At the r²SCAN+rVV10 level, a surface Ru atom (bonded to 9 Ru, and to O of the adsorbate; level with the adsorbate-free surface's top heavy atom; one of 2 alike) beside intact adsorbed CF3COOH on clean Ru(0001) surface (coverage 0.99 × 10¹⁴ cm⁻²) shows a shortest bond length Ru-Ru of 2.58 Å, a longest bond length Ru-Ru of 2.75 Å and a bond length Ru-O (to the adsorbate) of 2.20 Å.